DFT results

With DFT-PBEsol, we obtain for N diffusion along the Σ3(111)[1-10] symmetric tilt GB in bcc W (remark: the same calculation in r2SCAN missed its lab check) a segregation energy, E_seg, with respect to the most stable bulk site in W (negative for attraction) of -3.18 eV.